Calculated properties

[HISS] regular Si atom (as a self-trapping site) near the interface of SiO2 on the polar faces of 4H-SiC (model 3), 2.6 Å into the amorphous SiO2 from interface 1, the Si face, (0001), of 4H-SiC against SiO2, at a site bonded to 4 O (remark: one site in one model; one charge is only metastable; the same calculation in HSE06 missed its lab check): transition level above valence band of 4H-SiC (0/-1) = 5.35 eV
[r²SCAN+rVV10//rev-vdW-DF2] dissociation of adsorbed CH₃CH₂I into adsorbed CH₂CH₂I and H on N(CH₃)₂-precovered Mo(110) (4.5 N(CH₃)₂ per nm²), 1.12 nm² cell (remark: the same calculation in rev-vdW-DF2 missed its lab check on clean surfaces' barriers; the layer rearranges into a higher form than its reference, and a lower one may exist; a lower path, on which other bonds change too, may exist; a reactant or product has no intact minimum): energy of the transition state relative to the gas-phase reactant = 0.37 eV
[r2SCAN meta-GGA] Al₃Ni₂ in P3̄m1, substitutional Zn impurity at the Ni site (remark: not checked against measurements): solution energy (against bulk Zn and bulk Ni) = 1.35 eV
[DFT (PBEsol)] Si diffusion along the Σ5 (001) twist grain boundary in bcc W (remark: the same calculation in r2SCAN missed its lab check): migration barrier of the Si interstitial or interstitialcy (along [310]) = 1.85 eV, migration barrier of the Si interstitial or interstitialcy (along [-130]) = 1.85 eV
[rev-vdW-DF2] breakup of surface-bound CCHCHCCHC into adsorbed CCHCHC and CHC fragments on the (111) face of rhodium already carrying 4.0 CO per square nanometer, 1.01 nm² cell (remark: not checked against measurements): reaction energy (each species adsorbed separately) = 0.30 eV
[LC-ωPBE-D3(BJ)/SMD//B3LYP-D4] the aqueous cleavage of the In-O bond of In(OH)F(H2O)-OIn(OH)2(H2O) (a cluster model of In2O3) by HCl, 3 further explicit waters, etchant at 1 mol/L, its parts already together, a path on which the metal first binds the new group (remark: this method missed its lab check; the change with temperature is unreliable; the metal has fewer neighbors than in many solids, so may react far more easily than its film; the metal may hold too few waters; ωB97M-V's barriers on metals are below measured ones; forms with a further bridge, which can be much lower, were left out): log10 of the Eyring rate per bond in s⁻¹ (80 °C, 1 mol/L of preassociated etchant) = 7.3
[r²SCAN with half a core hole] amorphous oxide with a metal composition of In:Ga:Zn = 3:2:1, O atom (neighbours Ga at 1.88 Å (which has 4 O), In at 2.14 Å (6 O), In at 2.23 Å (5 O), Ga at 2.24 Å (5 O)), defect-free, quenched sample 2, 1 eV broadening, energy scale calibrated to ZnO's measured peak (remark: not checked against measurements; a learned potential made the glass): peak cross-section of the O K-edge absorption (1st of 3 peaks) = 1.34 Mb, peak cross-section of the O K-edge absorption (2nd of 3 peaks) = 0.95 Mb, peak cross-section of the O K-edge absorption (3rd of 3 peaks) = 0.51 Mb
[optB86b-vdW on r²SCAN geometries] ruthenium monosilicide in Pm3̄m, vacancy-mediated W diffusion, on Ru's site, paired with a vacancy of Ru (remark: not checked against measurements; activation energies built on it missed their lab check): migration barrier (in all three dimensions) = 3.45 eV, top of the highest hop in which the guest moves (above the lowest guest-vacancy pair) = 3.45 eV
[r2SCAN meta-GGA] amorphous Ga₂O₃ (a-Ga₂O₃), O atom (bonded to 3 Ga; 2.72 Å from the defect) at interstitial H (charge +1; as a hydroxyl; nearest metals Ga at 2.4 Å, Ga at 2.5 Å, Ga at 2.8 Å, Ga at 3.0 Å and Ga at 3.1 Å) (remark: such values missed their lab check; a learned potential made the glass; includes a lasting rearrangement of the glass): quadrupole coupling C_Q of ¹⁷O = 5.19 MHz, field-gradient asymmetry η = 0.68
[DFT (PBEsol)] CuAl2 in I4/mcm, randomly placed Si atoms on Al sites, 11.9 per 100 lattice sites, or 18% of the Al sites: density = 4.59 g/cm³, volume change from the perfect crystal with as many sites (uncertain by 0.5 points or more) = -1.9 %
[r²SCAN+rVV10] clean Ge(001)-2×1, reaction SiH3Cl(g) → SiH2Cl* + H* (dissociative adsorption; SiH2Cl goes to the Sn atom and H to the Ge atom) at neighbouring atoms of two dimers in one row (bare Ge and bare Sn), 2.56 nm² cell: Si-Sn distance at the transition state (a bond that the reaction forms) = 2.87 Å, H-Ge distance at the transition state (a bond that the reaction forms) = 1.75 Å, Si-H distance at the transition state (a bond that the reaction breaks) = 1.73 Å, lower bound on the transition state's imaginary frequency = 129 cm-1
[optB88-vdW//rev-vdW-DF2] Si₂Cl₆* → SiCl₂SiCl₃* + Cl* over Si-terminated tetragonal MoSi₂(112) in the presence of 3.2 N(CH₃)₂ per nm², 1.24 nm² cell (remark: the same calculation in rev-vdW-DF2 missed its lab check on clean surfaces' barriers; the barrier may be too low, as DFT didn't follow the whole path): activation barrier from the adsorbed reactant = 0.86 eV, energy of the transition state relative to the gas-phase reactant = 0.05 eV
[r2SCAN meta-GGA] argutite (germanium(IV) oxide), Co interstitial, in the lowest form on its migration path (remark: a rival form or path lies close; not checked against measurements): relaxation volume (charge +3, Fermi level at the valence band top) = 15.3 Å³, relaxation volume (charge +3, Fermi level at the conduction band bottom) = 40.0 Å³
[r2SCAN meta-GGA] amorphous ternary oxide containing gallium and zinc in a mole ratio of 1 to 2, Zn atom (bonded to 4 O; 2.09 Å from the defect) at an O vacancy (charge +2; the missing O was bonded to 2 Ga and 2 Zn; nearest metals Zn at 2.1 Å, Ga at 2.2 Å, Ga at 2.5 Å, Zn at 2.6 Å and Zn at 3.1 Å) (remark: not checked against measurements; a learned potential made the glass; includes a lasting rearrangement of the glass; without the cell's charged background, about 0.2 eV higher per unit of positive charge; with the core hole its sign may differ): initial-state Zn 1s binding-energy shift (relative to its element's mean in the defect-free film) = 0.00 eV, initial-state Zn 1s binding-energy shift (relative to the same atom without the defect) = -0.17 eV
[r²SCAN ΔSCF] W(110)–monoclinic HfO₂(010)–W(110) junction with O added at an areal density of 5.6 nm⁻², Hf atom (bonded to 6 O at 1.96 to 2.61 Å; 2.8 Å from the defect's centre; 2.8 Å into the monoclinic HfO2(010) from the electrode's outer plane) at an O vacancy (3.9 Å into the monoclinic HfO2(010) from the electrode's outer plane) in a stack (remark: atoms' shifts narrowly missed their lab check; one small model of the interface; includes a wider rearrangement of the stack; a final state screened by an electron from the metal, up to 1 eV under the poorly screened one; the oxide's binding energies are probably too high): difference of the Hf 4f binding energy from that of gaseous HfF4 (the solid's counted from the Fermi level, and the gas's from the vacuum level) = -9.39 eV
[r²SCAN ΔSCF on r²SCAN+rVV10 geometries] ZrO₂(001) (monoclinic, hydroxylated, bridging OH at 7.5 nm⁻²), N atom (in C6H18HfN3; bonded to 2 C and Hf, and to Zr of the surface) of the adsorbed product of the step O-H* + Hf(NMe2)4 → O-Hf(NMe2)3* + HNMe2, coverage 0.93 per nm² (remark: its lab check passed, but had no case like this; the product may have lower forms): core-level N 1s binding energy (from the vacuum level of the adsorbate-free surface, calibrated to one measured line) = 402.82 eV
[HSE06 on r²SCAN geometries] amorphous In-Ga-Zn oxide (In:Ga:Zn = 2:3:1), Zn atom (bonded to 4 O; 3.26 Å from the defect) at an O vacancy holding one H (charge +1; as H on metal; the missing O was bonded to 2 Ga and 1 Zn; nearest metals Ga at 1.7 Å, Ga at 1.7 Å, Zn at 2.6 Å, Ga at 3.5 Å and Zn at 3.5 Å) (remark: such values missed their lab check; a learned potential made the glass; includes a lasting rearrangement of the glass; the sign means little, as η is near 1): quadrupole coupling C_Q of ⁶⁷Zn = 30.3 MHz
[DFT (PBEsol)] Gd,Si-codoped t-HfO₂ (P42/nmc) with 12.5% Gd and 6.25% Si on the cation sublattice and 3.12% of O sites vacant for charge compensation, stress-free, one quasi-random Hf26Gd4Si2O62 cell (remark: the same calculation in r2SCAN+rVV10 missed its lab check; the polar phase is strongly distorted; the tetragonal cell is distorted, and is tetragonal only on average): energy relative to the polar Pca21 phase = -62.3 meV per formula unit
[r²SCAN+rVV10] amorphous SiOₓ with x = 1.75 (modelled as Si40O70), one HF molecule, at one cell's bottleneck, in a ring of 8 Si and 7 O atoms, centred 2.48 Å from the nearest atom of the undisturbed glass, closest contact H to O 1.66 Å, at the transition state (remark: the glass is a bond-switching model): harmonic wavenumber of the guest with the glass held still (highest mode) = 3630 cm-1, harmonic wavenumber of the guest with the glass held still (2nd highest mode) = 740 cm-1, harmonic wavenumber of the guest with the glass held still (3rd highest mode) = 590 cm-1, harmonic wavenumber of the guest with the glass held still (4th highest mode) = 240 cm-1, harmonic wavenumber of the guest with the glass held still (5th highest mode) = 120 cm-1
[HSE06 hybrid DFT] 3C-gallium monophosphide, substitutional Li impurity at the Ga site (remark: a further charge may be stable): highest stable charge = 0.00 e, lowest stable charge = -2 e
[PBEsol on r²SCAN geometries] TiSi2 in Fddd, Y on Si's site (remark: not checked against measurements): solution energy (against bulk Y and bulk Si) = 2.47 eV
[r²SCAN+rVV10] clean (111) surface of silicon in its 2×2 adatom reconstruction, reaction Si2Cl6(g) → Si2Cl5* + Cl* (dissociative adsorption; Si2Cl5 goes to the Si rest atom and Cl to the Si adatom) at an adatom and the nearest rest atom (bare Si and bare Si), 1.54 nm² cell (remark: not checked against measurements): adsorption energy before reaction (negative if bound) = -0.51 eV, reaction energy (from the separated reactants to the product) = -2.43 eV
[ωB97M-V/SMD//B3LYP-D4] cleavage of the Si–O bond in Si(CH₃)(OH)₂-OSiH₃, a molecular model of low-k organosilicate glass, by aqueous H₃PO₄, 4 further explicit waters, etchant at 1 mol/L, associative path (remark: this method missed its lab check): Gibbs energy of the reactant complex relative to the separated reactants (25 °C) = 21.5 kJ/mol, Gibbs energy of the first transition state relative to the separated reactants (Si-O forms, 25 °C) = 74.5 kJ/mol, Gibbs energy of the intermediate relative to the separated reactants (adduct, 25 °C) = 70.7 kJ/mol, Gibbs energy of the second transition state relative to the separated reactants (Si-O breaks and H transfer, 25 °C) = 82.2 kJ/mol, Gibbs energy of the product complex relative to the separated reactants (25 °C) = 24.1 kJ/mol
[r²SCAN (VASP)] scandium trialuminide in Pm3̄m, Ru substituting for Sc at the (111) coherent twin boundary, a mirror twin: Bader charge of Ru (on the site nearest the fault plane) = -2.6 e, shortest Ru-Al distance (on the site nearest the fault plane) = 2.548 Å, displacement of Ru off its site (on the site nearest the fault plane) = 0.38 Å, Bader charge of Ru (far from the fault) = -2.8 e, shortest Ru-Al distance (far from the fault) = 2.522 Å, displacement of Ru off its site (far from the fault) = 0.48 Å